Calculated properties

monoclinic ordered Hf0.25Ti0.75Si (Pm) (ordering with Pm symmetry, 40% of pairs unlike) was studied in DFT (LDA) (remark: doubtful: it includes the strain energy of another functional's geometry), where its ΔE vs. P21/m order equals 0.039 meV/atom.